r2SCAN+rVV10 run on GaIn2N3 [Cmcm] finished: average electron effective mass = 0.08 m0